Computed values

formula, space group, system, method, remark, result
trigonal CdMn3Te4, P-3m1, -, DFT-LDA, not the ground state, average DOS within approximately ±0.2 eV of the Fermi level 0.789 states/eV per atom; spin polarisation of the electronic states near the Fermi level -13.21 %; largest on-site spin moment 3.789 Bohr magnetons
tetragonal Ba2TiTaO6, P4/mmm, -, RPBE, -, average DOS within approximately ±0.2 eV of the Fermi level 0.237 states/eV per atom
NbSiC2, P3m1, -, LAK, -, average DOS within approximately ±0.2 eV of the Fermi level 0.193 states/eV per atom
InGaO2, R3m, -, DFT-LDA, -, average DOS within approximately ±0.2 eV of the Fermi level 0.125 states/eV per atom
orthorhombic MgIn3, Cmmm, -, DFT (PBE), "doubtful: the k-mesh, or the interpolation on it, may be too coarse", average DOS within approximately ±0.2 eV of the Fermi level 0.402 states/eV per atom; average electron speed at the Fermi level 10.24 10⁵ m/s
trigonal Co3Cu, P-3m1, "biaxial ε∥ = +1.5%, (11-20) plane", DFT (PBEsol), -, average DOS within approximately ±0.2 eV of the Fermi level 0.786 states/eV per atom; spin polarisation of the electronic states near the Fermi level -58.56 %; largest on-site spin moment 1.582 Bohr magnetons; mean in-plane stress σ∥ (positive = tensile) 5.726 GPa
Cu3Au-type Ag3In, -, -, DFT (PBE), doubtful, average DOS within approximately ±0.2 eV of the Fermi level 0.315 states/eV per atom
Zr2CoAg, Amm2, -0.5% biaxial strain in the (010) plane, DFT (PBE), -, average DOS within approximately ±0.2 eV of the Fermi level 0.882 states/eV per atom; average electron speed at the Fermi level 2.158 10⁵ m/s; E_strained − E_unstrained 0.522 meV/atom; mean in-plane stress σ∥ (positive = tensile) -0.697 GPa
tetragonal Pt2CuAl, P4/mmm, "uniaxially strained by +3.6% along [001], zero transverse strain", DFT-LDA, -, "average DOS within approximately ±0.2 eV of the Fermi level 0.214 states/eV per atom; E_strained − E_unstrained 15.39 meV/atom; σ (uniaxial, tension positive) 9.781 GPa"
PdNi2In3, R3m, at 4 GPa, DFT (r2SCAN), -, average DOS within approximately ±0.2 eV of the Fermi level 0.512 states/eV per atom
TaSn2Se6, P-3m1, +1% biaxial strain in the (0001) plane, optB88-vdW, -, average DOS within approximately ±0.2 eV of the Fermi level 0.319 states/eV per atom; E_strained − E_unstrained 2.153 meV/atom; mean in-plane stress σ∥ (positive = tensile) 1.185 GPa
rhombohedral Sr2Hg4CdIn, R-3m, "ε_[1-100] = +1.6%, uniaxial", DFT (PBEsol), -, "average DOS within approximately ±0.2 eV of the Fermi level 0.439 states/eV per atom; E_strained − E_unstrained 0.644 meV/atom; σ (uniaxial, tension positive) 0.516 GPa"
In2SbAl2As5, R3m, -, DFT (r2SCAN), -, average DOS within approximately ±0.2 eV of the Fermi level 0.198 states/eV per atom
monoclinic Au2PdInSn4, P2/m, "biaxial ε∥ = -0.75%, (001) plane", DFT (r2SCAN), -, average DOS within approximately ±0.2 eV of the Fermi level 0.398 states/eV per atom; E_strained − E_unstrained 0.539 meV/atom; mean in-plane stress σ∥ (positive = tensile) -0.550 GPa
rhombohedral In4P3As, R-3m, "biaxial ε∥ = -0.8%, (10-10) plane", DFT (PBEsol), -, average DOS within approximately ±0.2 eV of the Fermi level 0.488 states/eV per atom; E_strained − E_unstrained 1.016 meV/atom; mean in-plane stress σ∥ (positive = tensile) -1.046 GPa
rock-salt SnP, Fm-3m, -3% uniaxial strain along [001], vdW-DF2, -, "average DOS within approximately ±0.2 eV of the Fermi level 0.402 states/eV per atom; σ (uniaxial, tension positive) -3.210 GPa"
rhombohedral RuNi, R-3m, -, WC, -, average DOS within approximately ±0.2 eV of the Fermi level 1.380 states/eV per atom; average electron speed at the Fermi level 3.564 10⁵ m/s
orthorhombic In2AlNAs2, Imm2, "[001], [010] shear strain component = +3.6%", DFT (PBEsol), -, average DOS within approximately ±0.2 eV of the Fermi level 0.094 states/eV per atom; E_strained − E_unstrained 3.255 meV/atom; τ 1.369 GPa
trigonal W2ZrS6, P3m1, "under biaxial strain of -1.5% in the (0001) plane, other dimensions fixed", GFN1-xTB (tight binding), -, average DOS within approximately ±0.2 eV of the Fermi level 0.138 states/eV per atom; E_strained − E_unstrained 5.759 meV/atom; mean in-plane stress σ∥ (positive = tensile) -3.500 GPa
rhombohedral CuAlNBr, R3m, -, DFT-LDA, -, average DOS within approximately ±0.2 eV of the Fermi level 0.380 states/eV per atom; average electron speed at the Fermi level 3.222 10⁵ m/s
GaBPAs, P3m1, "-2.4% biaxial strain in the (0001) plane, other dimensions held", DFT (r2SCAN), -, average DOS within approximately ±0.2 eV of the Fermi level 0.070 states/eV per atom; E_strained − E_unstrained 15.68 meV/atom; mean in-plane stress σ∥ (positive = tensile) -6.346 GPa
tetragonal GaH2F, P4/mmm, -, DFT (PBEsol), -, average DOS within approximately ±0.2 eV of the Fermi level 0.063 states/eV per atom
rhombohedral Si2GeSn, R3m, "[11-20], [0001] shear strain component = +4.5%", DFT (PBE), -, average DOS within approximately ±0.2 eV of the Fermi level 0.071 states/eV per atom; E_strained − E_unstrained 5.865 meV/atom; τ 1.662 GPa
tetragonal HfZrC2, P4/mmm, "ε_[100] = -1.5%, uniaxial", DFT (PBE), -, "average DOS within approximately ±0.2 eV of the Fermi level 0.137 states/eV per atom; E_strained − E_unstrained 3.786 meV/atom; σ (uniaxial, tension positive) -6.342 GPa"